Calculated properties

Formula & Symmetry & Functional & ΔE$_f$ [eV/atom] \\
\hline
AgHgVO$_4$ & C2, no. 5 & r2SCAN & -1.42 \\
NbFePd4 & Pmmm & r2SCAN & -0.27 \\
Ra4YMn3O12 & R-3m & r²SCAN+U & -2.65 \\
CrRhIr$_2$ & Ama2, no. 40 & r2SCAN & -0.18 \\